Calculated properties

- monoclinic HfO2, vacancy on the O sublattice neighboring substitutional C on the O site (V(O)–C(O)), most favourable atomic arrangement for each defect charge: HSE06 (remark: not checked against measurements) lowest eigenvalue of the elastic dipole tensor in charge state 0 (positive for lattice expansion) 3.0 eV, intermediate eigenvalue of the elastic dipole tensor in charge state 0 (positive for lattice expansion) 4.6 eV, highest principal component of the elastic dipole tensor, P_max (charge state 0, positive for expansion of the host) 8.2 eV